Computed values

hybrid DFT (HSE06) predicts that a platinum dopant on an aluminum site in AlN (charge 0, spin 3/2, about C3v symmetry, nucleus: N with 3 Al at 1.87 to 1.88 Å and 1 Pt at 2.09 Å, 2.09 Å from the atom with the most spin, mean of 3 alike) has an isotropic ¹⁴N hyperfine coupling a of 7.49 MHz, an axial ¹⁴N hyperfine coupling b (A∥ = a + 2b) of 3.14 MHz, a quadrupole coupling eQVzz/h of ¹⁴N of 2.56 MHz, a field-gradient asymmetry η of 0.01, a net spin on the atom (in its Voronoi cell) of 0.293 electrons and a net s spin on the atom (in its PAW sphere) of 0.011 electrons.